Calculated properties

Within CCSD(T)//ωB97X-D3(BJ), Ga(CH3)3 + AlCl3 → Ga(CH3)2Cl + Al(CH3)Cl2 (gas-phase ligand exchange) (remark: not checked against measurements) is found to have an enthalpy change of the reaction at 298 K of -7.1 kJ mol⁻¹.